Crystal, Case, Functional, Remark, LB mode frequency (rigid-layer approximation) [cm-1]
bilayer of α-In2Se3-type In2Te3 (fourfold side down) on α-In2Se3-type In2Te3 (fourfold side up) in AcBbA BaAcB stacking, "stacking notation starts at the bottom, capitals mark anions", rev-vdW-DF2, not checked against measurements, 18.5